[HSE06 ΔSCF on r2SCAN geometries] amorphous InZnO_x (In/Zn = 1/2), Zn atom (neighbours O at 1.94, 1.99 and 2.01 Å; H at 1.68 Å; nearest metal Zn at 2.94 Å; 1.68 Å from the defect) at an O vacancy holding two H (charge +2; as one H on metal and a hydroxyl; the missing O was bonded to 2 In and 2 Zn; nearest metals Zn at 1.9 Å, In at 2.4 Å, Zn at 2.7 Å, In at 2.7 Å and Zn at 3.1 Å) (remark: not checked against measurements; a learned potential made the glass; without the cell's charged background, about 0.2 eV higher per unit of positive charge): Zn 2p XPS binding energy shift vs. the mean over Zn atoms in the defect-free film = 0.44 eV
[harmonic transition-state theory on optB88-vdW//rev-vdW-DF2] the reaction CH3OH* → CH3* + OH* on Ir(111) precovered with 1.9 (Cp) per nm², 1.61 nm² cell (remark: the same calculation in rev-vdW-DF2 missed its lab check on clean surfaces' barriers; the layer has a lower arrangement that the search missed): log10 k_fwd (s⁻¹) at 200 °C = -7.1, log10 k_fwd (s⁻¹) at 300 °C = -3.8, log10 k_fwd (s⁻¹) at 400 °C = -1.4, log10 of the reverse rate coefficient in s⁻¹ per surface site at 300 °C, for unit coverages of the reacting species = -4.6, log10 of the reactive sticking probability at 300 °C, assuming no blocking by the layer = -14.0
[HSE06 on r2SCAN geometries] amorphous In-Zn oxide (In:Zn = 1:5), Zn atom (bonded to 4 O; 3.74 Å from the defect) at interstitial H (charge +1; as a hydroxyl; nearest metals Zn at 2.3 Å, Zn at 2.4 Å, Zn at 2.5 Å, Zn at 2.6 Å and Zn at 3.1 Å) (remark: such values missed their lab check; a learned potential made the glass): zinc-67 quadrupolar coupling C_Q = 15.9 MHz
[ωB97M-V/C-PCM//B3LYP-D4] solution-phase reaction H2O + Hf(OH)3(OHfF3) → HfF3(OH) + Hf(OH)4 (solvent: water), pure water as a continuum only, non-dissociated solutes at 1 mol/L (remark: checked against only a few measurements): G(products) − G(reactants) at 25 °C = 14.4 kJ/mol
[RPBE on rescaled r2SCAN geometries] Al (Fm-3m), W-O pair (W on Al's site and interstitial O), 108-site supercell, 3.44 Å apart, sharing 2 host neighbours, O beside 4 Al (remark: not checked against measurements; may not be converged with the k-mesh): pair binding energy (positive when binding is favorable) = -0.001 eV
[r2SCAN+rVV10] 6-atom Pt cluster adsorbed on Si(111) whose top Si atoms each carry one CH3, lowest-energy structure found, unreacted with the surface (remark: this method missed its lab check; includes a change of depth between the clusters; a larger cell may hold a lower, longer shape; rests on an intact structure that is metastable against reacting with the surface): binding energy relative to separate adsorbed clusters of 3 and 3 atoms (positive if bound) = 1.50 eV
[harmonic transition-state theory on r2SCAN+rVV10//rev-vdW-DF2] the reaction Ru(C6H6)(tmm)* → Ru(CH2C(CH)CH2)(C6H6)* + H* on Ru(0001) precovered with 10.1 O per nm², 1.59 nm² cell, tmm: trimethylenemethane (remark: the same calculation in rev-vdW-DF2 missed its lab check on clean surfaces' barriers; may be too fast, as any rise to the separated fragments isn't counted): log10 k_fwd (s⁻¹) at 200 °C = 2.6, log10 k_fwd (s⁻¹) at 300 °C = 4.5, log10 k_fwd (s⁻¹) at 400 °C = 5.8
[r2SCAN] In2O3 with an amorphous structure, O atom (bonded to 4 In; 3.60 Å from the defect) at two interstitial H from a split H2 (charge 0; as one H on metal and a hydroxyl; the metals nearest to either H are In at 1.7 Å, In at 2.7 Å, In at 2.8 Å, In at 2.9 Å and In at 3.2 Å) (remark: not checked against measurements; a learned potential made the glass; includes a lasting rearrangement of the glass; with the core hole its sign may differ): O 1s XPS binding energy shift (initial-state approximation) referenced to the mean of all O sites in the defect-free film = 0.13 eV, initial-state contribution to the O 1s binding energy shift, referenced to the same atom with no defect present = -0.01 eV
[optB88-vdW//rev-vdW-DF2] NiCl(ads) on (Ni,Si)-terminated NiSi(111) with H preadsorbed at 2.6 nm⁻², cell cross-section 1.16 nm^2 (remark: the same calculation in rev-vdW-DF2 missed its lab check on clean surfaces; the layer rearranges into a higher form than its reference, and a lower one may exist): formation energy with Ni(s), HCl(g) and H2(g) as reference states = -1.58 eV, ΔΔE_ads vs. clean surface (positive = weaker binding) = 0.33 eV
[r2SCAN on HSE06 geometries] β-gallium(III) oxide (No. 12), Va_Ga-F_O complex, charge 0, spin 1, on the Ga site with 4 O at a mean 1.84 Å and the O site with 3 Ga at a mean 1.91 Å, about C1 symmetry, nucleus: F with 2 Ga at 1.95 to 1.97 Å, part of the defect, 7.39 Å from the atom with the most spin (remark: in a test radical the isotropic part was over 25% off the all-electron value): isotropic part of the fluorine-19 hyperfine coupling = -0.04 MHz, anisotropic ¹⁹F hyperfine constant b (A∥ = a + 2b) = 1.26 MHz
[r2SCAN with a full core hole] amorphous 1:4:1 indium-gallium-zinc oxide, O atom (neighbours Ga at 1.85 Å (which has 4 O), In at 2.06 Å (4 O), Zn at 2.06 Å (4 O); 3.37 Å from the defect) at an O vacancy (charge +2; the missing O was bonded to 1 In, 1 Ga and 1 Zn; nearest metals Ga at 2.0 Å, Zn at 2.3 Å, In at 2.8 Å, Ga at 3.1 Å and Zn at 3.1 Å), 1 eV broadening, energies calibrated against the measured ZnO peak (remark: not checked against measurements; a learned potential made the glass; includes a lasting rearrangement of the glass): O K-edge σ_abs at peak 1 of 4 = 1.10 Mb, σ_peak (O K-edge, 2nd of 4 peaks) = 0.76 Mb, O K-edge XAS peak height (absolute cross section, 3rd of 4 peaks) = 0.64 Mb, O K-edge absorption cross section at the 4th of 4 peaks = 0.50 Mb
[r2SCAN] amorphous InGaO_x (In/Ga = 2/1), O atom (neighbours Ga at 1.85 Å (which has 4 O), In at 2.08 Å (5 O), In at 2.31 Å (5 O); 2.19 Å from the defect) at an O vacancy (charge +2; the missing O was bonded to 2 In and 2 Ga; nearest metals In at 2.1 Å, Ga at 2.2 Å, In at 2.2 Å, Ga at 2.5 Å and Ga at 3.7 Å) (remark: not checked against measurements; a learned potential made the glass; without the cell's charged background, about 0.2 eV higher per unit of positive charge; with the core hole its sign may differ): O 1s XPS binding energy shift (initial-state approximation) referenced to the mean of all O sites in the defect-free film = 0.59 eV, initial-state contribution to the O 1s binding energy shift, referenced to the same atom with no defect present = 1.06 eV
[optB88-vdW//rev-vdW-DF2] (CH3)2NNH2 on Rh(111) in the presence of preadsorbed EtCp (1.9 ligands/nm²), cell cross-section 1.57 nm^2 (remark: the same calculation in rev-vdW-DF2 missed its lab check on clean surfaces; the clean surface's cell may differ in width): ΔΔE_ads vs. clean surface (positive = weaker binding) = 0.47 eV
[PBEsol on HSE06 geometries] monoclinic zirconium dioxide, Ru_Zr defect, charge -1, spin 1/2, about C1 symmetry, nucleus: O with 3 Zr at 2.13 to 2.28 Å and 1 Ru at 2.23 Å, 2.23 Å from the atom with the most spin: isotropic part of the ¹⁷O hyperfine tensor = -5.89 MHz, A_dip(¹⁷O) (A∥ = A_iso + 2A_dip) = -2.37 MHz, ¹⁷O nuclear quadrupole coupling e²Qq/h = -2.21 MHz, Voronoi atomic spin population ρ = 0.015 electrons
[B3LYP-D4/C-PCM with no outer waters] aqueous [Cu(CH2N5)2(OH)(H2O)2]⁻, square pyramidal, doublet, ligand bound by 2 ring N; ligand, in any protonation state: 5-aminotetrazolate: highest harmonic vibrational frequency = 3818 cm^-1
[ωB97M-V/SMD//B3LYP-D4 with no outer waters] dication [Hg(NH2OH)2(H2O)3]²⁺ in water, distorted square pyramidal, singlet, ligand bound by 2 amine N, protonated at O on N ×2; ligand, in any protonation state: hydroxylamine: orbital energy of the HOMO = -11.094 eV, energy of the lowest unoccupied molecular orbital (which may be diffuse) = -0.043 eV, solvation energy from a continuum solvent model = -897.7 kJ/mol, molecular dipole moment referenced to the center of mass = 2.05 D
[G0W0@ωB97X-D3(BJ)//ωB97X-D3(BJ)] gaseous LaF2, name: lanthanum difluoride (remark: not checked against measurements): EB of occupied level 1 (numbered from the HOMO, degenerate levels grouped) = 5.9 eV, EB of occupied level 2 (numbered from the HOMO, degenerate levels grouped) = 13.3 eV, EB of occupied level 3 (numbered from the HOMO, degenerate levels grouped) = 13.6 eV, EB of occupied level 4 (numbered from the HOMO, degenerate levels grouped) = 14.0 eV, EB of occupied level 5 (numbered from the HOMO, degenerate levels grouped) = 25.9 eV, EB of occupied level 6 (numbered from the HOMO, degenerate levels grouped) = 26.4 eV
[CCSD(T) with measured sublimation enthalpies] reaction 1/3 [CuI]3(g) + BH3(g) → Cu(s) + BH2I(g) + 1/2 H2(g): enthalpy change of the reaction at 298 K = -0.16 eV
[harmonic transition-state theory on rev-vdW-DF2] the reaction SiH3N(C(CH3)(NCH(CH3)2))(CH(CH3)2)* → iPr-amd* + SiH3* on Ni-terminated δ-Ni2Si(100) (axes b < a < c), iPr-amd: N,N'-diisopropylacetamidinate (remark: this method missed its lab check on barriers; a lower, chelated state may have been missed; it probably has a faster way to split): log10 k_fwd (s⁻¹) at 200 °C = 1.8, log10 k_fwd (s⁻¹) at 300 °C = 3.7, log10 k_fwd (s⁻¹) at 400 °C = 5.0
[HSE06-D3//r2SCAN+rVV10] GaMe3 adsorbed on GaN(10-10), with one F on each top Ga and one H on each top N, adsorbed as the whole molecule, 1.01 per square nanometre (remark: not checked against measurements; at best metastable, as a reacted form is lower in r2SCAN+rVV10): binding energy to the surface (negative if bound) = -0.86 eV
[a mean-field microkinetic model on optB88-vdW//rev-vdW-DF2 (worse than guessing on published processes)] thermal ALD of Ni2Al3 on Al-terminated Ni2Al3(10-11) from Ni(iPr-dad)2, then AlI3, then H2, doses: 10 Pa for 2 s then 100 Pa for 10 s then 100 Pa for 10 s, with 5 s purges, iPr-dad: 1,4-diisopropyl-1,4-diazabutadiene (remark: this model missed its lab check; the precursor already loosens a ligand as it lands; the model has no sink for the precursor's carbon, so any that stays limits growth; no growth of Ni2Al3, with solid AlN favoured; that may be false, as this functional puts deposition too far uphill): net per-cycle Al growth at 100 °C = 0.00 atoms/nm², net per-cycle Ni growth at 100 °C = 0.00 atoms/nm², net per-cycle Al growth at 200 °C = -0.020 atoms/nm², net per-cycle Ni growth at 200 °C = -0.013 atoms/nm², net per-cycle Al growth at 300 °C = -0.0055 atoms/nm², net per-cycle Ni growth at 300 °C = 0.00 atoms/nm²
[G0W0@ωB97X-D3(BJ)//ωB97X-D3(BJ)] gaseous Ir(NMe2), name: (dimethylamido)iridium (remark: not checked against measurements): EB of occupied level 7 (numbered from the HOMO, degenerate levels grouped) = 9.2 eV, EB of occupied level 8 (numbered from the HOMO, degenerate levels grouped) = 9.3 eV, EB of occupied level 9 (numbered from the HOMO, degenerate levels grouped) = 10.9 eV, EB of occupied level 10 (numbered from the HOMO, degenerate levels grouped) = 12.8 eV, EB of occupied level 11 (numbered from the HOMO, degenerate levels grouped) = 13.5 eV, EB of occupied level 12 (numbered from the HOMO, degenerate levels grouped) = 14.1 eV
[LAK on r2SCAN geometries] amorphous 1:2:1 indium-gallium-zinc oxide, Zn atom (bonded to 5 O; 3.78 Å from the defect) at an O vacancy holding one H (charge +1; as H on metal; the missing O was bonded to 1 In and 2 Ga; nearest metals Ga at 1.9 Å, In at 2.1 Å, Ga at 2.4 Å, Zn at 2.8 Å and In at 3.6 Å) (remark: such values missed their lab check; a learned potential made the glass; the sign means little, as η is near 1): zinc-67 quadrupolar coupling C_Q = -10.4 MHz
[rev-vdW-DF2] RuAl(110) slab, Al/Ru-terminated, with adsorbed atomic H: net adsorbate charge (Bader partitioning of the electron density) = -0.38 e, change in work function due to adsorption of one adsorbate per 1.01 nm² = 0.01 eV, highest-frequency harmonic mode of the adsorbate = 1154 cm^-1